Relaxed structures from a DFT study of interstitial Ga at the 90° Shockley partial in Si (Fd-3m)

They can include metastable forms and reference structures, such as a clean host or a free molecule. Learned potentials proposed many of the starting structures, and made any amorphous part.

The defect in the dipole's cell (GaSi576, charge +1), relaxed in r2SCAN:
577
Lattice="18.8433 -18.9121 -0.0004 21.0148 18.9121 -0.0003 0 0 15.3992" pbc="T T T"
Si 16.475 -12.978 0.027
Si 23.087 -12.993 0.042
Si 18.687 -12.195 0.029
Si 25.257 -12.16 0.04
Si 11.931 -9.841 0.017
Si 7.475 -6.66 0.043
Si 9.704 -5.79 0.04
Si 30.71 5.842 0.006
Si 32.956 6.675 0.023
Si 26.254 9.052 0
Si 28.493 9.852 0.024
Si 15.165 12.194 0.044
Si 21.758 12.208 0.031
Si 17.353 12.991 0.025
Si 23.973 12.995 0.04
Si 21.019 -16.153 0.086
Si 16.597 -15.337 0.057
Si 9.694 -3.374 0.062
Si 31.75 -2.896 0.071
Si 5.074 -2.751 0.098
Si 38.111 -0.397 0.103
Si 35.92 0.422 0.103
Si 35.407 2.764 0.055
Si 8.65 2.899 0.127
Si 4.349 3.567 0.094
Si 17.266 15.338 0.054
Si 23.879 15.355 0.077
Si 19.448 16.149 0.068
Si 4.752 -0.394 0.249
Si 2.499 0.402 0.172
Si 9.094 0.62 0.527
Si 32.834 0.544 1.076
Si 11.36 0.631 1.426
Si 28.772 -0.613 1.676
Si 15.735 -0.395 1.698
Si 13.143 -3.474 1.824
Si 19.879 -3.544 1.842
Si 15.441 -2.741 1.825
Si 22.11 -2.74 1.843
Si 22.357 -0.388 1.793
Si 17.994 0.397 1.768
Si 24.599 0.409 1.767
Si 18.277 2.746 1.825
Si 24.946 2.748 1.849
Si 31.989 2.705 1.841
Si 11.776 2.913 1.786
Si 13.989 3.6 1.809
Si 20.513 3.55 1.841
Si 14.052 5.939 1.85
Si 15.333 -12.203 1.946
Si 15.296 -9.834 1.918
Si 21.941 -9.849 1.922
Si 28.52 -9.793 1.877
Si 17.526 -9.054 1.913
Si 10.812 -9.029 1.947
Si 24.135 -9.046 1.917
Si 30.735 -6.779 1.886
Si 17.551 -6.692 1.877
Si 24.142 -6.705 1.886
Si 13.081 -5.856 1.875
Si 19.781 -5.902 1.876
Si 26.346 -5.941 1.872
Si 26.386 -3.607 1.852
Si 28.603 -2.942 1.859
Si 27.249 3.481 1.858
Si 20.626 5.909 1.874
Si 27.33 5.86 1.894
Si 29.592 6.619 1.944
Si 16.256 6.711 1.871
Si 22.86 6.699 1.885
Si 9.689 6.803 1.867
Si 16.277 9.056 1.91
Si 22.897 9.061 1.918
Si 11.905 9.815 1.881
Si 25.129 9.843 1.928
Si 18.476 9.855 1.916
Si 17.711 -16.142 1.998
Si 19.906 -15.348 2.004
Si 13.104 -12.999 1.952
Si 19.792 -12.994 1.962
Si 21.988 -12.201 1.961
Si 10.825 -6.624 1.952
Si 6.32 -5.891 1.974
Si 32.898 -5.919 1.964
Si 32.83 -3.561 2.029
Si 6.249 -3.518 2.011
Si 35.005 -2.777 1.973
Si 8.468 -2.651 2.023
Si 34.801 -0.426 1.964
Si 5.446 2.767 2.03
Si 34.226 3.545 1.97
Si 7.572 3.662 2.039
Si 7.511 5.994 1.971
Si 29.609 9.027 1.95
Si 18.444 12.209 1.953
Si 25.109 12.214 1.96
Si 20.643 12.999 1.961
Si 20.544 15.354 1.998
Si 22.741 16.149 2.01
Si 1.438 -0.402 2.098
Si 39.052 0.413 2.079
Si 5.817 0.421 2.198
Si 8.094 -0.312 2.385
Ga 30.965 0.04 2.443
Si 12.373 -0.304 3.421
Si 27.814 0.3 3.639
Si 14.664 0.407 3.599
Si 12.022 -2.647 3.74
Si 19.055 -0.4 3.707
Si 25.58 -0.419 3.707
Si 21.301 0.41 3.726
Si 14.994 2.752 3.726
Si 10.775 3.761 3.737
Si 18.631 -9.847 3.844
Si 25.219 -9.83 3.847
Si 14.164 -9.057 3.84
Si 20.844 -9.057 3.842
Si 27.416 -9.057 3.806
Si 14.19 -6.674 3.804
Si 20.863 -6.7 3.808
Si 27.406 -6.74 3.799
Si 29.627 -6.067 3.803
Si 16.443 -5.906 3.798
Si 23.073 -5.904 3.807
Si 29.61 -3.764 3.806
Si 16.538 -3.542 3.757
Si 23.155 -3.55 3.776
Si 18.796 -2.753 3.764
Si 25.369 -2.771 3.772
Si 28.345 2.623 3.779
Si 21.592 2.759 3.768
Si 17.215 3.543 3.753
Si 23.852 3.55 3.777
Si 17.32 5.901 3.791
Si 23.963 5.911 3.808
Si 10.78 6.066 3.78
Si 12.998 6.743 3.78
Si 19.536 6.7 3.803
Si 26.219 6.675 3.82
Si 13 9.063 3.805
Si 19.57 9.058 3.836
Si 21.785 9.848 3.847
Si 15.19 9.854 3.833
Si 21.017 -16.154 3.937
Si 16.561 -15.35 3.911
Si 16.457 -12.991 3.88
Si 23.085 -12.995 3.892
Si 18.672 -12.206 3.88
Si 25.257 -12.162 3.89
Si 11.924 -9.862 3.868
Si 7.476 -6.662 3.893
Si 9.705 -5.792 3.889
Si 9.696 -3.375 3.912
Si 5.073 -2.752 3.947
Si 35.356 2.769 3.921
Si 30.724 3.268 3.854
Si 4.348 3.566 3.944
Si 30.726 5.735 3.851
Si 32.946 6.645 3.877
Si 26.253 9.054 3.85
Si 28.494 9.85 3.874
Si 15.154 12.195 3.874
Si 21.757 12.208 3.881
Si 17.335 13.006 3.877
Si 23.972 12.993 3.89
Si 17.241 15.359 3.918
Si 23.878 15.353 3.927
Si 19.418 16.163 3.921
Si 31.731 -2.877 4.005
Si 37.91 -0.395 3.973
Si 2.504 0.403 4.024
Si 35.621 0.413 4.001
Si 8.651 2.898 3.977
Si 4.756 -0.395 4.099
Si 9.097 0.62 4.376
Si 31.101 -0.687 4.674
Si 11.362 0.631 5.274
Si 28.871 -0.684 5.458
Si 15.734 -0.396 5.552
Si 17.992 0.397 5.627
Si 11.777 2.913 5.636
Si 28.517 -9.798 5.728
Si 30.729 -6.79 5.735
Si 17.548 -6.695 5.729
Si 24.133 -6.718 5.736
Si 26.334 -5.963 5.723
Si 13.08 -5.858 5.725
Si 19.778 -5.905 5.729
Si 26.356 -3.637 5.704
Si 13.143 -3.476 5.673
Si 19.876 -3.546 5.697
Si 28.557 -2.971 5.71
Si 15.44 -2.742 5.676
Si 22.107 -2.743 5.701
Si 22.348 -0.39 5.662
Si 24.586 0.41 5.652
Si 18.277 2.746 5.677
Si 24.947 2.749 5.701
Si 27.252 3.483 5.711
Si 13.99 3.601 5.659
Si 20.512 3.551 5.696
Si 14.052 5.94 5.701
Si 20.626 5.91 5.726
Si 27.332 5.858 5.739
Si 16.255 6.714 5.718
Si 22.859 6.699 5.738
Si 9.687 6.798 5.717
Si 11.901 9.807 5.73
Si 17.697 -16.145 5.844
Si 13.091 -13.016 5.81
Si 19.785 -12.999 5.811
Si 15.319 -12.212 5.8
Si 21.982 -12.207 5.81
Si 21.935 -9.856 5.772
Si 15.291 -9.841 5.77
Si 17.521 -9.058 5.765
Si 24.129 -9.056 5.768
Si 10.813 -9.035 5.795
Si 10.825 -6.628 5.8
Si 32.906 -5.979 5.817
Si 6.321 -5.892 5.821
Si 31.959 2.652 5.85
Si 34.18 3.527 5.839
Si 7.51 5.992 5.821
Si 29.603 6.589 5.781
Si 29.615 9.008 5.787
Si 16.275 9.061 5.753
Si 22.897 9.061 5.768
Si 25.129 9.843 5.779
Si 18.474 9.857 5.762
Si 18.439 12.212 5.797
Si 25.109 12.213 5.81
Si 20.638 13.003 5.805
Si 20.536 15.36 5.842
Si 19.895 -15.353 5.85
Si 32.852 -3.645 5.896
Si 6.25 -3.519 5.858
Si 34.984 -2.763 5.857
Si 8.469 -2.651 5.871
Si 1.407 -0.404 5.92
Si 39.004 0.406 5.894
Si 5.446 2.767 5.878
Si 7.573 3.661 5.889
Si 22.735 16.149 5.853
Si 34.597 -0.422 5.978
Si 5.823 0.421 6.045
Si 8.098 -0.313 6.234
Si 32.336 0.343 6.305
Si 12.371 -0.305 7.27
Si 27.976 0.31 7.42
Si 14.66 0.407 7.449
Si 25.698 -0.407 7.529
Si 27.415 -6.736 7.65
Si 16.444 -5.903 7.649
Si 29.633 -3.758 7.638
Si 16.539 -3.54 7.609
Si 23.172 -3.538 7.631
Si 18.797 -2.751 7.618
Si 25.389 -2.753 7.622
Si 12.021 -2.648 7.589
Si 19.058 -0.399 7.566
Si 21.307 0.41 7.594
Si 28.383 2.652 7.621
Si 14.992 2.751 7.576
Si 21.596 2.759 7.621
Si 17.212 3.545 7.602
Si 23.859 3.548 7.633
Si 10.776 3.761 7.587
Si 17.319 5.902 7.638
Si 10.78 6.066 7.63
Si 12.998 6.745 7.632
Si 16.46 -12.988 7.73
Si 23.086 -12.994 7.741
Si 18.675 -12.203 7.729
Si 25.257 -12.161 7.74
Si 11.928 -9.852 7.72
Si 18.635 -9.843 7.695
Si 25.222 -9.828 7.697
Si 14.166 -9.051 7.691
Si 20.849 -9.052 7.692
Si 27.419 -9.054 7.658
Si 7.478 -6.668 7.736
Si 14.192 -6.67 7.655
Si 20.871 -6.695 7.659
Si 29.636 -6.06 7.654
Si 23.084 -5.894 7.658
Si 9.705 -5.793 7.737
Si 30.723 3.371 7.747
Si 30.718 5.786 7.732
Si 23.967 5.909 7.659
Si 19.534 6.702 7.651
Si 26.224 6.67 7.672
Si 32.948 6.661 7.732
Si 12.999 9.066 7.657
Si 19.568 9.06 7.683
Si 26.256 9.05 7.7
Si 15.195 9.841 7.688
Si 28.497 9.841 7.715
Si 21.784 9.851 7.694
Si 15.167 12.175 7.735
Si 21.755 12.21 7.725
Si 17.343 13.001 7.729
Si 23.971 12.996 7.736
Si 21.015 -16.154 7.781
Si 16.564 -15.347 7.763
Si 9.696 -3.377 7.76
Si 31.761 -2.879 7.833
Si 5.072 -2.751 7.792
Si 37.96 -0.394 7.834
Si 2.492 0.401 7.849
Si 35.367 2.76 7.769
Si 8.652 2.899 7.826
Si 4.347 3.566 7.791
Si 17.25 15.352 7.771
Si 23.876 15.355 7.772
Si 19.427 16.16 7.774
Si 4.748 -0.395 7.935
Si 35.704 0.405 7.864
Si 9.1 0.621 8.224
Si 31.337 -0.606 8.307
Si 11.362 0.631 9.124
Si 29.075 -0.613 9.234
Si 15.729 -0.394 9.402
Si 26.421 -3.587 9.546
Si 13.141 -3.473 9.523
Si 19.885 -3.541 9.547
Si 28.637 -2.896 9.537
Si 15.438 -2.74 9.526
Si 22.406 -0.389 9.506
Si 17.985 0.401 9.476
Si 24.676 0.399 9.487
Si 18.274 2.75 9.527
Si 11.777 2.913 9.486
Si 13.989 3.6 9.509
Si 20.511 3.554 9.544
Si 15.327 -12.204 9.65
Si 15.296 -9.835 9.62
Si 21.947 -9.843 9.621
Si 28.52 -9.795 9.58
Si 17.526 -9.053 9.614
Si 10.813 -9.026 9.646
Si 24.142 -9.037 9.617
Si 30.735 -6.779 9.589
Si 17.553 -6.69 9.579
Si 24.158 -6.694 9.585
Si 13.08 -5.854 9.575
Si 19.784 -5.9 9.579
Si 26.364 -5.924 9.57
Si 22.119 -2.736 9.552
Si 24.969 2.746 9.55
Si 27.273 3.474 9.561
Si 14.052 5.939 9.551
Si 20.625 5.912 9.573
Si 27.338 5.856 9.594
Si 29.594 6.63 9.643
Si 16.256 6.707 9.569
Si 22.859 6.701 9.584
Si 9.688 6.801 9.568
Si 29.609 9.033 9.646
Si 16.281 9.05 9.606
Si 22.897 9.063 9.615
Si 11.901 9.815 9.583
Si 25.129 9.844 9.625
Si 18.478 9.853 9.613
Si 18.446 12.206 9.647
Si 17.712 -16.139 9.691
Si 19.907 -15.346 9.698
Si 13.101 -13.01 9.658
Si 19.795 -12.991 9.659
Si 21.991 -12.196 9.659
Si 10.825 -6.622 9.651
Si 32.916 -5.977 9.668
Si 6.321 -5.892 9.665
Si 32.863 -3.646 9.731
Si 6.25 -3.519 9.703
Si 35 -2.764 9.705
Si 8.469 -2.652 9.718
Si 39.059 0.415 9.739
Si 31.982 2.653 9.699
Si 5.447 2.768 9.725
Si 34.195 3.533 9.685
Si 7.573 3.662 9.737
Si 7.511 5.994 9.671
Si 25.109 12.215 9.655
Si 20.644 12.999 9.656
Si 20.546 15.354 9.691
Si 22.743 16.149 9.703
Si 1.443 -0.401 9.77
Si 34.68 -0.413 9.828
Si 5.821 0.421 9.883
Si 8.096 -0.313 10.077
Si 32.426 0.333 10.121
Si 12.367 -0.303 11.121
Si 28.133 0.282 11.288
Si 14.656 0.409 11.3
Si 12.019 -2.646 11.439
Si 19.066 -0.397 11.404
Si 25.797 -0.403 11.377
Si 21.32 0.41 11.421
Si 14.992 2.752 11.426
Si 10.774 3.759 11.437
Si 18.643 -9.835 11.543
Si 25.23 -9.816 11.546
Si 14.171 -9.044 11.54
Si 20.856 -9.044 11.54
Si 27.426 -9.037 11.507
Si 14.194 -6.664 11.504
Si 20.881 -6.686 11.507
Si 27.429 -6.713 11.499
Si 29.648 -6.02 11.504
Si 16.447 -5.9 11.498
Si 23.096 -5.884 11.505
Si 29.652 -3.705 11.493
Si 16.541 -3.537 11.457
Si 23.196 -3.528 11.475
Si 18.799 -2.748 11.465
Si 25.42 -2.739 11.465
Si 28.412 2.645 11.476
Si 21.599 2.761 11.465
Si 17.212 3.546 11.455
Si 23.861 3.549 11.472
Si 17.319 5.903 11.493
Si 23.965 5.911 11.505
Si 10.78 6.064 11.48
Si 12.997 6.743 11.482
Si 19.535 6.7 11.502
Si 26.219 6.676 11.516
Si 13 9.064 11.506
Si 19.571 9.057 11.534
Si 26.253 9.056 11.548
Si 15.199 9.834 11.537
Si 21.787 9.848 11.544
Si 21.026 -16.149 11.629
Si 16.585 -15.335 11.61
Si 16.473 -12.977 11.578
Si 23.092 -12.987 11.59
Si 18.686 -12.194 11.578
Si 25.263 -12.151 11.589
Si 11.932 -9.843 11.568
Si 7.473 -6.653 11.588
Si 9.703 -5.788 11.587
Si 9.694 -3.372 11.61
Si 5.078 -2.753 11.641
Si 35.393 2.773 11.611
Si 30.737 3.394 11.573
Si 4.355 3.572 11.64
Si 30.727 5.808 11.574
Si 32.959 6.673 11.578
Si 28.489 9.863 11.566
Si 15.174 12.165 11.579
Si 21.76 12.206 11.575
Si 17.35 12.994 11.578
Si 23.975 12.993 11.586
Si 17.26 15.344 11.616
Si 23.883 15.352 11.621
Si 19.437 16.156 11.622
Si 31.795 -2.848 11.664
Si 38.027 -0.392 11.671
Si 2.525 0.408 11.695
Si 35.801 0.427 11.679
Si 8.648 2.897 11.675
Si 4.768 -0.395 11.783
Si 9.09 0.618 12.075
Si 31.435 -0.562 12.157
Si 11.355 0.63 12.975
Si 29.164 -0.584 13.236
Si 15.732 -0.394 13.248
Si 22.404 -0.386 13.334
Si 17.99 0.399 13.318
Si 24.669 0.402 13.296
Si 11.774 2.912 13.337
Si 28.52 -9.793 13.427
Si 30.735 -6.774 13.434
Si 17.557 -6.685 13.427
Si 24.164 -6.685 13.434
Si 13.081 -5.852 13.424
Si 19.788 -5.896 13.425
Si 26.37 -5.91 13.42
Si 26.43 -3.568 13.399
Si 13.142 -3.472 13.373
Si 19.89 -3.538 13.392
Si 28.649 -2.874 13.408
Si 15.439 -2.739 13.374
Si 22.125 -2.734 13.392
Si 18.277 2.748 13.375
Si 24.964 2.748 13.391
Si 27.265 3.482 13.391
Si 13.987 3.6 13.359
Si 20.513 3.552 13.391
Si 14.051 5.939 13.401
Si 20.626 5.911 13.424
Si 27.334 5.864 13.435
Si 16.255 6.712 13.424
Si 22.86 6.7 13.434
Si 9.688 6.802 13.416
Si 11.902 9.819 13.428
Si 17.729 -16.135 13.537
Si 19.919 -15.34 13.548
Si 13.118 -12.988 13.504
Si 19.801 -12.986 13.508
Si 15.342 -12.19 13.497
Si 21.996 -12.191 13.509
Si 15.303 -9.824 13.468
Si 21.951 -9.838 13.47
Si 10.813 -9.022 13.494
Si 17.532 -9.046 13.463
Si 24.147 -9.03 13.466
Si 10.825 -6.619 13.5
Si 32.923 -5.984 13.509
Si 6.319 -5.89 13.522
Si 35.007 -2.767 13.544
Si 31.993 2.746 13.524
Si 34.228 3.56 13.529
Si 7.511 5.994 13.52
Si 29.587 6.65 13.476
Si 29.606 9.047 13.489
Si 16.278 9.058 13.464
Si 22.897 9.062 13.467
Si 18.479 9.849 13.464
Si 25.129 9.844 13.478
Si 18.45 12.2 13.495
Si 25.108 12.215 13.509
Si 20.649 12.995 13.505
Si 20.555 15.349 13.538
Si 32.868 -3.656 13.558
Si 6.249 -3.517 13.559
Si 8.467 -2.651 13.572
Si 1.479 -0.399 13.612
Si 34.814 -0.4 13.625
Si 39.117 0.424 13.573
Si 5.445 2.768 13.578
Si 7.572 3.662 13.588
Si 22.751 16.147 13.552
Si 5.814 0.42 13.745
Si 8.091 -0.313 13.935
Si 32.627 0.486 13.954
Si 12.369 -0.304 14.97
Si 27.966 0.336 15.104
Si 14.66 0.407 15.148
Si 19.064 -0.398 15.247
Si 25.685 -0.388 15.237
Si 27.407 -6.737 15.347
Si 16.447 -5.9 15.346
Si 29.621 -3.768 15.341
Si 16.541 -3.538 15.305
Si 23.184 -3.531 15.324
Si 18.799 -2.75 15.31
Si 25.403 -2.738 15.316
Si 12.02 -2.647 15.29
Si 30.997 -0.664 15.342
Si 21.316 0.409 15.258
Si 28.369 2.674 15.325
Si 14.993 2.751 15.275
Si 21.597 2.759 15.313
Si 17.214 3.543 15.303
Si 23.86 3.546 15.319
Si 10.775 3.762 15.287
Si 17.32 5.901 15.342
Si 10.781 6.067 15.329
Si 12.998 6.747 15.33
Si 18.642 -9.836 15.393
Si 25.221 -9.828 15.396
Si 27.416 -9.054 15.355
Si 14.17 -9.043 15.389
Si 20.855 -9.046 15.39
Si 14.194 -6.664 15.353
Si 20.877 -6.689 15.355
Si 29.626 -6.068 15.357
Si 23.09 -5.887 15.354
Si 30.697 3.445 15.38
Si 23.966 5.908 15.355
Si 19.535 6.7 15.353
Si 26.222 6.67 15.367
Si 13 9.069 15.354
Si 19.57 9.058 15.387
Si 21.786 9.849 15.396
Si 15.193 9.854 15.395
